* p(2×1)-O/Mo(110) (0.5 ML, threefold hollow), C atom (in C2H5O; bonded to 2 H, O and C) of reacted Si(OEt)4 (split into C6H15O3Si (on Mo and O) and C2H5O (on Mo)), coverage 0.89 per nm²: PBEsol ΔSCF on r2SCAN+rVV10 geometries (remark: its lab check passed, but had no case like this; other products may be lower) core-level C 1s binding energy (from the Fermi level, calibrated to one measured line) 286.10 eV
* Ir(211) with adsorbed CH3C(O)CC(CH3)O: optB88-vdW//rev-vdW-DF2 (remark: the same calculation in rev-vdW-DF2 missed its lab check) formation energy (against CH4(g), H2O(g) and H2(g)) 3.44 eV
* Si2N2O (space group Cmc2_1), Zn_{Si}, in its lowest form at each charge: HSEsol (remark: not checked against measurements) transition level above valence band (-1/-2) 1.87 eV, pressure coefficient of the transition level's height above the valence band (-1/-2) 21 meV/GPa, pressure coefficient of the transition level's depth below the conduction band (-1/-2) 38 meV/GPa
* amorphous TiO2 (OH density 4.1 nm⁻²) bearing the surface product of Mo(CO)6 → Mo(CO)5* + CO, reaction Mo(CO)5* + H2 → Mo(CO)4(H2)* + CO, 1.46 nm² cell: ωB97M-V//r2SCAN+rVV10 (remark: not checked against measurements; one patch of a glass that a learned potential made) reaction energy (from the separated reactants to the adsorbed products) 0.46 eV, reaction energy (from the separated reactants to the separated products) 0.64 eV, desorption energy of the gaseous product 0.19 eV